Computed values

elemental ruthenium (Ru) (No. 194), (0001) cleavage with Co replacing Ru atoms at the fracture plane, Co coverage 5.26 atoms nm⁻² or 1 per 3 primitive 1×1 cells, no net cell charge, cleavage through a 2.13 Å interlayer gap; r2SCAN; maximum local magnetic moment at a rigid opening of 2.2 Å: 2.03 μB; maximum atomic moment m_max in the large-separation limit of rigid cleavage: 2.02 μB
atomic Br adsorbed on Al-terminated Al3Ti(110) precovered with 5.7 Al(CH3) per nm², 1.4 nm² cell; rev-vdW-DF2 (remark: this method missed its lab check on clean surfaces; an adsorbed state may be short-lived; the layer has a lower arrangement that the search missed; the search may have missed a lower arrangement of the layer); binding energy to the surface (negative if bound): -3.28 eV; adsorption energy difference from the bare surface (positive if weaker): -0.06 eV
HfO2 (Pca21), W on Hf's site, charge 0, spin 1, about C1 symmetry, nucleus: Hf with 7 O at 2.04 to 2.25 Å, 3.51 Å from the atom with the most spin; HSE06 (remark: hardly checked against measurements for such a metal; the electron may be partly the host's own; the isotropic part lacks core polarization); ¹⁷⁷Hf HFC principal value A_ii (lowest in magnitude): 5.13 MHz; ¹⁷⁷Hf HFC principal value A_ii (second largest in magnitude): 5.40 MHz; ¹⁷⁷Hf principal hyperfine coupling constant (largest in magnitude): 6.28 MHz
gallium mononitride (GaN), Ir-for-Ga substitution, charge 0, spin 1, about Cs symmetry, nucleus: Ga with 4 N at 1.94 to 1.96 Å, 3.22 Å from the atom with the most spin, mean of 2 alike; HSE06 (remark: the isotropic part lacks core polarization); A_iso(⁶⁹Ga): 28.5 MHz; dipolar hyperfine coupling T(⁶⁹Ga) (A∥ = A_iso + 2T): 1.73 MHz
loss of one I atom from adsorbed MoO2I2 to the Mo(321) surface, leaving MoO2I* and I*, at a CH3 precoverage of 7.2 per nm², periodic surface cell of 1.11 square nanometres; harmonic transition-state theory on RPBE//rev-vdW-DF2 (remark: the layer rearranges into a higher form than its reference, and a lower one may exist; the search may have missed a lower arrangement of the layer; no saddle, and the path may rise further; may be too fast, as any rise to the separated fragments isn't counted); log10 of the forward rate constant in s⁻¹ at 200 °C: 3.8; log10 of the forward rate constant in s⁻¹ at 300 °C: 5.3; log10 of the forward rate constant in s⁻¹ at 400 °C: 6.4; log10 of the reactive sticking probability at 300 °C, assuming no blocking by the layer: -6.6
missing sulfur atom with 2 added hydrogen atoms near the monolayer-MoS2/amorphous-Al2O3 interface, located in the single layer of MoS2, 1.5 Å off interface #1; HISS (remark: one site in one model; not checked against measurements); binding energy against dissociation into 2 free H atoms (positive = bound), with charge +1 conserved: 7.60 eV; binding energy against dissociation into 2 free H atoms (positive = bound), with charge 0 conserved: 6.63 eV; binding energy (positive if bound) relative to 2 free H atoms (Fermi level at the VBM of monolayer MoS2): 8.17 eV; binding energy (positive if bound) relative to 2 free H atoms (Fermi level at mid-gap of monolayer MoS2): 6.63 eV; binding energy (positive if bound) relative to 2 free H atoms (Fermi level at the CBM of monolayer MoS2): 5.45 eV
the reaction Ni(tmeda)Cl2* → NiCl2* + tmeda* on Al/Ni-terminated NiAl(110) precovered with 6.1 Cl per nm², 1.64 nm² cell, tmeda: tetramethylethylenediamine; r2SCAN+rVV10//rev-vdW-DF2 (remark: the same calculation in rev-vdW-DF2 missed its lab check on clean surfaces' barriers; the barrier may be too high, as the path starts above the reactants' lowest state; the search may have missed a lower arrangement of the layer; the path may rise further; only an estimate, as no saddle converged; may be bound too weakly, as this method favours another spin); energy barrier for the surface reaction from the adsorbed initial state: 0.52 eV
amorphous GaZnO_x (Ga/Zn = 1/1), O atom (bonded to 1 Ga and 2 Zn; 2.97 Å from the defect) at interstitial H (charge -1; as H on metal; nearest metals Zn at 1.6 Å, Zn at 1.7 Å, Ga at 3.2 Å, Ga at 3.2 Å and Ga at 3.5 Å); r2SCAN (remark: such values missed their lab check; a learned potential made the glass; usually not the lowest form at this charge; includes a lasting rearrangement of the glass); C_Q (e²qQ/h) of ¹⁷O: 5.44 MHz; EFG tensor asymmetry: 0.40
free-standing wurtzite (P6_3mc) ZnO(0001) slab with 7 cation layers, 2×2 cell (36 Å²), OH⁻ on the +P face and H⁺ on the −P face, 2 each, 1 Be-for-Zn substitution(s) in the outermost cation layer at the −P surface; one-shot HSE06 on r2SCAN+rVV10 orbitals and geometries (remark: the same calculation in r2SCAN+rVV10 missed its lab check); energy change on moving Be from the film's middle to the site, negative if favorable: -0.397 eV per Be
clean (110) facet of GaAs, etch step (*As)2(*AsCl)GaCl → the surface without it + GaCl(g) (GaCl leaving; once the site has reacted with 1 Cl2), lateral cell size: 1.35 nm²; r2SCAN+rVV10 (remark: not checked against measurements; a spin crossing wasn't calculated; it's only for a move to another site; the saddle may be that of another motion); largest forward energy span between any two states of the reaction profile, including desorption: 2.73 eV
amorphous In-Zn oxide (In:Zn = 1:2), O atom (bonded to 2 In and 2 Zn at 1.95 to 2.39 Å), defect-free, quenched sample 6; LAK on r2SCAN geometries (remark: such values missed their lab check; a learned potential made the glass); C_Q (e²qQ/h) of ¹⁷O: 2.42 MHz
N-doped antipolar Pbca ZrO2 (3.12% of anion sites) with charge-compensating vacancies on 1.56% of the O sites, Zr32O61N2 supercell in its lowest-energy orientation, clamped to the +2% biaxially strained (001) plane of the polar phase; HSE06 on r2SCAN+rVV10 geometries (remark: not checked against measurements); energy relative to the polar orthorhombic Pca2_1 film: -13.1 meV per formula unit
cubic yttrium sesquioxide (No. 206), Co-for-Y substitution, on Y bonded to 6 O at 2.28 Å on average, magnetization 3 μB per cell at charge -1 and 2 μB per cell at charge -2, not the lowest-energy form at charge -1; r2SCAN (remark: such values missed their lab check); relaxation energy in charge state -1, from the equilibrium geometry of charge state -2: 1.35 eV
Ru2Al3 (I4/mmm), Re on Al's site, the lowest of the inequivalent sites; optB86b-vdW on r2SCAN geometries (remark: not checked against measurements); solution energy of Re relative to bulk Re and bulk Al: 1.79 eV
α-cristobalite SiO2(101) with single silanols (one OH per surface Si) at 4.9 per nm², reaction O-Ta(NMe2)4* + O3 → O-Ta(NMe2)3(NMeCH2-OOOH)* (oxidant's insertion; following O-H* + Ta(NMe2)5 → O-Ta(NMe2)4* + HNMe2; the grafted Ta is bonded to one O of the surface), 1.63 nm² simulation cell; transition-state theory on HSE06-D3(BJ)//r2SCAN+rVV10 (remark: not checked against measurements; a higher saddle may lie on the way; a spin crossing wasn't calculated; an electron probably moves on adsorption; one determinant describes ozone poorly; the surface has already gained unpaired spins); log10 of the rate constant in s⁻¹ from the adsorbed state at 100 °C: 2.2; log10 of the rate constant in s⁻¹ from the adsorbed state at 200 °C: 4.2; log10 of the rate constant in s⁻¹ from the adsorbed state at 300 °C: 5.5; log10 of the rate constant in s⁻¹ from the adsorbed state at 400 °C: 6.5
solution-phase equilibrium [Bi(CH3N5)(OH)(H2O)5]²⁺ ⇌ [Bi(CH3N5)(OH)2(H2O)3]⁺ + H⁺ + H2O (solvent: water), ligand, in any protonation state: 5-aminotetrazolate; r2SCAN-D4/SMD//B3LYP-D4 with no outer waters and a literature proton hydration energy (remark: the same calculation in ωB97M-V/SMD missed its lab check; the method's mean absolute error on like measurements is 4.0 log units); −log₁₀ K_a (T = 25 °C): 1.1
hydroxylated β-Ga2O3(010), with 5.8 terminal OH and 5.8 bridging OH per nm², reaction OH* + MeOH → OMe* + H2O (surface group's replacement), 1.37 nm² cell; r2SCAN+rVV10; d(H–O) at the TS (bond formed): 1.13 angstrom; d(Ga–O) at the TS (bond formed): 1.96 angstrom; d(O–H) at the TS (bond cleaved): 1.31 angstrom; d(Ga–O) at the TS (bond cleaved): 2.22 angstrom; lower bound on ν_imag at the transition state: 421 1/cm
O-site C near the a-HfO2/a-InGaZnO4 interface, depth in a-InGaZnO4 = 1.0 Å, relative to interface 2; TASK (remark: one site in one model; a metastable level in HSE06; the glass itself may hold the carrier; the same calculation in HSE06 missed its lab check); (0/-1) charge transition level above the a-InGaZnO4 VBM: 2.43 eV
ScAl7N8 (No. 8), interstitial Li, alloy with an ordered atomic arrangement; HSE06 (remark: a lower state may be missing; the host's gap may be too narrow; this method missed its lab check); ε(+1/0) − E_v: 5.12 eV; E_c − ε(+1/0): 0.23 eV
the reaction SiH2I2* → SiH2I* + I* on Si-terminated tetragonal MoSi2(112) precovered with 8.1 Cl per nm², 1.24 nm² cell; rev-vdW-DF2 (remark: this method missed its lab check on clean surfaces' barriers; the layer has a lower arrangement that the search missed; the surface itself rearranges; the layer rearranges into a higher form than its reference, and a lower one may exist; may include a further rebuilding of the surface; the barrier may be too low, as DFT didn't follow the whole path); transition-state energy relative to the gas-phase reactant: 1.75 eV
interstitial N atom in the vicinity of the a-Al2O3/a-InGaZn4O7 interface, 1.7 Å into the amorphous InGaZn4O7 from interface 1, bonded to 1 Al + 2 O at charge +3, bonded to 1 O + 3 Zn at charge -1, Fermi level at the VBM of amorphous InGaZn4O7, against N2 molecules; r2SCAN (remark: one site in one model; not checked against measurements); defect formation energy in charge state 0: 3.89 eV; defect formation energy in charge state -1: 5.71 eV
TaCl5* ⟶ TaCl4* + Cl* on a 7.2 nm⁻² Cl-precovered, Al-terminated Al3Ta(110) surface, periodic surface cell of 1.4 square nanometres; r2SCAN+rVV10//rev-vdW-DF2 (remark: the same calculation in rev-vdW-DF2 missed its lab check on clean surfaces' barriers; the barrier may be far too high, as the path may not begin at the reactant's lowest pose; the surface itself rearranges; counts from the reactant's rearranged layer; may include a further rebuilding of the surface; DFT didn't follow the whole path; it binds differently on the clean surface); TS energy shift, covered minus clean surface, gas-referenced: 2.79 eV
amorphous ZrSiO4, one Kr atom; rev-vdW-DF2 on r2SCAN+rVV10 geometries (remark: not checked against measurements; a learned potential made the glass; in some cells what the saddle joins is unconfirmed); median activation energy of permeability for 5 model cells (peak of the lowest-barrier path across the glass, gas-phase reference): 3.26 eV; diffusion energy barrier ΔE_diff (top of the easiest pathway through the glass, with the lowest-energy site as zero), median value for 5 cells: 2.98 eV
N vacancy near the interface of SiO2 on polar Al0.25Ga0.75N surfaces, 0.7 Å into the Al0.25Ga0.75N from interface 2, the N face, (000-1), of Al0.25Ga0.75N against SiO2, at a site bonded to 1 Al + 2 Ga + 1 Si; HSE06 (remark: one site in one model; the defect moves or rebonds away from this site; this method missed its lab check; includes rebonding); E_T,vert(0→+1) − E_V(Al0.25Ga0.75N): 1.81 eV; reorganization energy in the final charge state, q = 0 → +1: 1.87 eV; configuration-coordinate difference ΔQ between the +1 and 0 charge states: 5.5 amu^½ Å